Simulation summary

In4SSe3 in P3m1, No. 156; PET-MAD-S 1.6+D3(BJ) (machine-learned potential); atomic volume 29 Å3/atom
CdHgTe2 in P3m1; PW91 (remark: doubtful: so small a gap may close between the k-points); computed band-gap energy 0.1 eV
N6Nb2Ti3Zr in P4/mmm, No. 123, uniaxial ε_[100] = +4.5%, ε⊥ = 0; PET-MAD-S 1.6 (machine-learned potential); strain-induced change in total energy 24.67 meV/atom; uniaxial stress σ (positive in tension) 16.06 GPa
ZrTi3O8 in Cm, +1% uniaxial strain along [100]; PBE; computed band-gap energy 2.4 eV
Ag3Au2PdSn2 in Pm, No. 6, (010) in-plane biaxial strain of +0.5%; PBE; density of states within about 0.2 eV of the Fermi energy 0.307 states/eV per atom; strain-induced change in total energy 0.223 meV/atom; avg. in-plane stress (+ = tension) 0.484 GPa
BiIr2NbS8 in Pmn21; r2SCAN+D3(BJ); formation energy per atom -0.7 eV per atom
Al2GaN5Sc2 in C2/m, No. 12; PBE; formation energy per atom -1.2 eV per atom
Li7NaO4 in P-43m, No. 215; PBEsol (remark: doubtful); hole conductivity effective mass (directional harmonic mean) 1.522 mₑ
Si4TaTi in Amm2, No. 38; SevenNet-0 (machine-learned potential); atomic volume 15 Å3/atom
AgAl5Co in Cm, No. 8; PBEsol; mean distance between the silver site and the 12 closest atoms 2.850 Å
Mo2NbTa in C2/m, No. 12; BLYP; density of states within about 0.2 eV of the Fermi energy 0.649 states/eV per atom; avg. Fermi velocity vF 6.999 10⁵ m/s
CsCaH3 in Pm-3m, +2% biaxial strain in the (111) plane, other dimensions held; r2SCAN+D4; frequency of the lowest Γ-point optical mode (negative values denote imaginary frequencies) 109.0 cm^-1; mean high-frequency relative permittivity 3.181; directionally averaged long-wavelength refractive index 1.784; optical birefringence (extraordinary minus ordinary) 0.000
Au3Cu3In2 in Amm2; PBE; density of states within about 0.2 eV of the Fermi energy 0.329 states/eV per atom
Ga4Ti5 in P63/mcm, No. 193, +3% uniaxial deformation along [0001]; LDA (VWN); density of states within about 0.4 eV of the Fermi energy 1.121 states/eV per atom
ThCr2Si2-type As2BaCo2 in I4/mmm, No. 139, FM ordering; LDA; density of states within about 0.4 eV of the Fermi energy 0.840 states/eV per atom; spin polarization ratio near the Fermi energy 12.46 %; largest local magnetic moment (spin contribution) 0.440 μ_B
Ta5TiC6 in C2/m, +2.4% biaxial strain in the (001) plane; PBEsol; density of states within about 0.4 eV of the Fermi energy 0.314 states/eV per atom; strain-induced change in total energy 24.20 meV/atom; avg. in-plane stress (+ = tension) 14.48 GPa